Computed values

Formula; Case; Theory; Remark; Result
Ca in place of Ba at the 180° domain wall on (100) in tetragonal BaTiO3; with a and b clamped to SrTiO3, charge 0, defect at (0, 0, 0) of the non-polar parent's cell, one defect per 65 Å² of wall, wall moving held flat; r2SCAN+rVV10; "not checked against measurements; the defect partly reverses its neighbours"; "activation energy of the single wall step that crosses the defect, taken in the easier direction 0.237 eV; energy barrier for the DW to step through the point defect, hard direction of motion 0.400 eV; highest overall energy barrier for domain-wall motion past the defect in the easier direction 0.401 eV; Ea for domain-wall motion past the defect (overall, hard direction) 0.401 eV"
Yb in place of Al at the 180° domain wall on (21-30) in wurtzite AlN; an IDB* with a kink every 2½ cells, whose step moves those kinks, charge 0, one defect per 82 Å² of wall; HSE06 on r2SCAN+rVV10 geometries; not checked against measurements; "activation energy of the single wall step that crosses the defect, taken in the easier direction 0.807 eV; energy barrier for the DW to step through the point defect, hard direction of motion 0.834 eV; highest overall energy barrier for domain-wall motion past the defect in the easier direction 1.143 eV; Ea for domain-wall motion past the defect (overall, hard direction) 1.160 eV; pristine-wall migration barrier for the same area of wall 1.011 eV"
a vacancy of O at the 180° domain wall on (010) in polar orthorhombic (Pca21) Hf0.5Zr0.5O2; with the tetragonal pattern kept and the polar layers in register, cations ordered in planes that alternate along c, charge 0, defect at (0.25, 0.25, 0.25) of the non-polar parent's cell, 4-fold O site, one defect per 53 Å² of wall, wall moving with oxygen staying in its cation tetrahedron; PBEsol on r2SCAN+rVV10 geometries; not checked against measurements; "activation energy of the single wall step that crosses the defect, taken in the easier direction 0.092 eV; energy barrier for the DW to step through the point defect, hard direction of motion 0.187 eV; highest overall energy barrier for domain-wall motion past the defect in the easier direction 0.203 eV; Ea for domain-wall motion past the defect (overall, hard direction) 0.233 eV; pristine-wall migration barrier for the same area of wall 0.127 eV"
O vacancy at the 180° domain wall on (10-10) in wurtzite ZnO; inversion boundary IDB* with zigzag structure, defect with q = +2, periodic wall area 201 Å² per defect, wall moved without bending; LDA on r2SCAN+rVV10 geometries; "not checked against measurements; uncorrected for its images' field, which can attract the wall"; "activation energy of the single wall step that crosses the defect, taken in the easier direction 2.227 eV; energy barrier for the DW to step through the point defect, hard direction of motion 2.713 eV; highest overall energy barrier for domain-wall motion past the defect in the easier direction 3.388 eV; Ea for domain-wall motion past the defect (overall, hard direction) 3.394 eV"